DFT results

Q: What does r2SCAN+U give for Rb4NiF6 (R-3c)?
A: The nearest neighbours (Ni–F) is 2.05 Å and the nearest neighbours (Rb–F) is 2.70 Å.